Calculated properties

r²SCAN+rVV10 predicts that tetragonal LiAlGe2As4 (I-4) has a formation enthalpy of -0.30 eV/atom. r2SCAN meta-GGA predicts that orthorhombic Mg2CoSe3 (Cmc2_1) has a formation enthalpy of -1.05 eV/atom. r2SCAN meta-GGA gives PtAl4Ge (I41/amd) (no spin) a formation enthalpy of -0.53 eV/atom. r2SCAN meta-GGA predicts that monoclinic Sr2MgIn2N4 (C2/m) has a formation enthalpy of -0.58 eV/atom. r²SCAN+rVV10 predicts that orthorhombic Au5SbS4 (Cmc2_1) has a formation enthalpy of 0.03 eV/atom. r2SCAN meta-GGA predicts that tetragonal CaRuInGe2 (P4/nmm) (spin polarization neglected) has a formation enthalpy of -0.36 eV/atom. r2SCAN meta-GGA gives KNaTiF6 (P63/mmc) a formation enthalpy of -3.35 eV/atom. r2SCAN meta-GGA predicts that monoclinic Mg2MnNi2Ga (C2) has a formation enthalpy of -0.21 eV/atom. r2SCAN meta-GGA gives monoclinic Zr2MoO6 (P2_1/c) a formation enthalpy of -3.09 eV/atom. r²SCAN+rVV10 gives orthorhombic HfRu2Te6 (Pbca) a formation enthalpy of -0.40 eV/atom. r2SCAN meta-GGA gives monoclinic BaRuO4 (P2_1/c) a formation enthalpy of -1.81 eV/atom. GGA-PBEsol predicts that tetragonal Fe2CuAl3 (P4/mmm) has a formation enthalpy of -0.32 eV/atom.